Calculated properties

AgCuNi2Sn4 in No. 164 was studied in r²SCAN, where its volume equals 18.7 Å³/atom.
Ag3Br8Cu in No. 166 (at 2 gigapascals) was studied in AM05, where its density of states within about 0.4 eV of the Fermi level equals 0.867 states/eV per atom.
CoFe6Mn3Ni6 in No. 107 (+3% strain applied along the [001] axis) was studied in MEAM (force field), where its energy relative to the unstrained cell equals 4.089 meV/atom and its uniaxial stress, positive in tension equals 3.878 GPa.
Ge2Y in No. 141 (ε_biax = -1% in the (001) plane) was studied in r²SCAN, where its strain normal to the (001) plane equals 0.723 %.
Within rVV10, C14H12O8S4 in No. 2 is found to have a hole mass (harmonic mean over directions) of 2.109 m_e.
Within revTPSS, CoCuO4 in No. 65 (cell parameters taken from IrCuO4) is found to have a density of states within about 0.2 eV of the Fermi level of 0.647 states/eV per atom, a spin polarisation near the Fermi level of -36.61 % and a largest spin moment on one atom of 1.006 μB.
SSe2TeZn4 in No. 8 was studied in GGA-PBEsol, where its mean electron mass equals 0.11 m_e.
Within GGA-PBEsol, NiCu5Pd3 in Imm2 is found to have a density of 10.36 g/cm³, a mean distance to the nearest neighbour of 2.553 Å, a lattice constant a of 3.532 Å, a lattice constant b of 8.009 Å, a lattice constant c of 7.887 Å and a mean distance from the Ni site to its 12 nearest neighbours of 2.588 Å.